non-crystalline InGaZnO4 formed by cooling at 270 kelvin per picosecond, O atom (bonded to 2 In and 2 Zn; 2.97 Å from the defect) at an O vacancy holding one H (charge +1; as H on metal; the missing O was bonded to 1 In and 2 Zn; nearest metals Zn at 1.8 Å, In at 2.2 Å, Zn at 2.3 Å, In at 2.8 Å and Ga at 3.1 Å) by r2SCAN (remark: such values missed their lab check; a learned potential made the glass; includes a lasting rearrangement of the glass) => C_Q (e²qQ/h) of ¹⁷O 1.89 MHz, η (EFG) 0.80